An O atom (bonded to 1 In and 2 Ga; 2.87 Å from the defect) at interstitial H (charge -1; as H on metal; nearest metals Ga at 1.6 Å, Ga at 2.3 Å, In at 2.5 Å, Ga at 3.0 Å and Ga at 3.2 Å) in InGaZnO4 quenched into the amorphous state at 270 K ps⁻¹ was studied in HSE06 on r²SCAN geometries (remark: such values missed their lab check; a learned potential made the glass; usually not the lowest form at this charge), where its quadrupole coupling C_Q of ¹⁷O equals 6.05 MHz.